At the r2SCAN+rVV10//rev-vdW-DF2 level, Al(Me-amd)(CH3)2 adsorbed on Al/Cu-terminated η2-CuAl(001) (axes b < c < a) (Me-amd: N,N'-dimethylacetamidinate) (remark: the same calculation in rev-vdW-DF2 missed its lab check on binding energies) shows a harmonic ΔG_ads at 200 °C, 10 Pa of -0.30 eV, a harmonic ΔG_ads at 300 °C, 10 Pa of 0.05 eV and a harmonic ΔG_ads at 400 °C, 10 Pa of 0.40 eV.

At the r2SCAN+rVV10//rev-vdW-DF2 level, AlCl2F(ads) on Ni2Al3(10-11) with Al termination (remark: the same calculation in rev-vdW-DF2 missed its lab check on binding energies) shows a harmonic ΔG_ads at 200 °C, 10 Pa of -1.44 eV, a harmonic ΔG_ads at 300 °C, 10 Pa of -1.19 eV and a harmonic ΔG_ads at 400 °C, 10 Pa of -0.93 eV.

According to optB88-vdW//rev-vdW-DF2, cyclo[CH(SiCl3)CHCHCHCH] adsorbed on Si-terminated HfSi(210) (axes b < c < a) (remark: the same calculation in rev-vdW-DF2 missed its lab check on binding energies) has a harmonic ΔG_ads at 200 °C, 10 Pa of 0.09 eV, a harmonic ΔG_ads at 300 °C, 10 Pa of 0.36 eV and a harmonic ΔG_ads at 400 °C, 10 Pa of 0.63 eV.

At the r2SCAN+rVV10//rev-vdW-DF2 level, BH2F on Rh(100) (remark: the same calculation in rev-vdW-DF2 missed its lab check on binding energies; some starts fell apart, so it may be short-lived) shows a harmonic ΔG_ads at 200 °C, 10 Pa of 0.77 eV, a harmonic ΔG_ads at 300 °C, 10 Pa of 0.95 eV and a harmonic ΔG_ads at 400 °C, 10 Pa of 1.12 eV.